DFT results

We ran hybrid DFT (HSE06) on a lithium interstitial (Li_i) in InAl3As4 in P-43m (ordered alloy, chemical potentials referenced to the elemental phases) (remark: a lower state may be missing; not checked against measurements) and found that its defect formation energy E^f for a mid-gap Fermi level is -0.43 eV, its most stable charge state with the Fermi level at midgap is 1 e and its formation energy in the +1 charge state with the Fermi level at the valence band maximum is -1.51 eV.
When iodine on the sulfur site (IS) in wurtzite cadmium sulfide (Δμi = 0 for all elements, relative to the elemental phases) is calculated with r2SCAN+rVV10 with HSE06 band edges (remark: not converged with the cell's size; not checked against measurements), the defect formation energy E^f for a mid-gap Fermi level is 0.28 eV and the most stable charge state with the Fermi level at midgap is 1 e.